ZnSc$_{2}$O$_{4}$ [No. 227] was studied in rigid-ion Morse (force field), where its lowest optical phonon at the zone centre (negative if imaginary) equals 177.5 cm⁻¹. TaSi3C4 [P3m1] was studied in SevenNet-0 (machine-learned potential), where its lowest optical phonon at the zone centre (negative if imaginary) equals 91.23 cm⁻¹. PbFe$_{2}$ZrO$_{6}$ [No. 146] was studied in CHGNet 0.3.0 (machine-learned potential), where its lowest optical phonon at the zone centre (negative if imaginary) equals 67.82 cm⁻¹. Within GGA-PBEsol, Mg$_{2}$ZnO$_{3}$ [No. 12] is found to have a lowest optical phonon at the zone centre (negative if imaginary) of 134.9 cm⁻¹, a mean electronic relative permittivity of 3.780 and a long-wavelength refractive index (mean over directions) of 1.944. Within GGA-PBE, ordered Sc$_{0.5}$Al$_{0.5}$N [No. 12] is found to have a lowest optical phonon at the zone centre (negative if imaginary) of 196.1 cm⁻¹, a mean electronic relative permittivity of 6.302 and a long-wavelength refractive index (mean over directions) of 2.510. HfCo$_{2}$ [No. 227] (P = 9 GPa) was studied in GGA-PBE, where its lowest optical phonon at the zone centre (negative if imaginary) equals 106.4 cm⁻¹. Within SevenNet-l3i5 (machine-learned potential), Bi$_{2}$NClI$_{2}$ [No. 115] is found to have a lowest optical phonon at the zone centre (negative if imaginary) of -217.0 cm⁻¹. Pb$_{2}$ZrTaO$_{6}$ [No. 123] was studied in MACE-MPA-0 (machine-learned potential), where its lowest optical phonon at the zone centre (negative if imaginary) equals -111.2 cm⁻¹. Within GGA-PBEsol, BeZn3S4 [P3m1] is found to have a lowest optical phonon at the zone centre (negative if imaginary) of 60.85 cm⁻¹ and a mean electronic relative permittivity of 5.828. NiSi (nickel monosilicide) [No. 59] ((001) in-plane biaxial strain of +1.5%) was studied in GGA-PBE, where its lowest optical phonon at the zone centre (negative if imaginary) equals 167.3 cm⁻¹. ordered SnS$_{0.5}$Se$_{0.5}$ [No. 166] was studied in PET-OMat-S (machine-learned potential), where its lowest optical phonon at the zone centre (negative if imaginary) equals -41.76 cm⁻¹. GaAl$_{2}$NSb$_{2}$ [No. 44] was studied in PET-OMAD-S (machine-learned potential), where its lowest optical phonon at the zone centre (negative if imaginary) equals 60.19 cm⁻¹. Within GGA-PBE, Be$_{12}$Pt [No. 139] is found to have a lowest optical phonon at the zone centre (negative if imaginary) of 104.5 cm⁻¹. NaLuS$_{2}$ (sodium lutetium sulfide) [No. 166] ([1-100] axis strained uniaxially by +1.5%) was studied in GGA-PBEsol, where its lowest optical phonon at the zone centre (negative if imaginary) equals 118.7 cm⁻¹. Within GGA-PBE, LuTaO$_{4}$ (lutetium tantalate) [No. 166] is found to have a lowest optical phonon at the zone centre (negative if imaginary) of -66.55 cm⁻¹. ordered Mg$_{0.5}$Zn$_{0.5}$O [No. 156] was studied in GGA-PBE, where its lowest optical phonon at the zone centre (negative if imaginary) equals 92.54 cm⁻¹.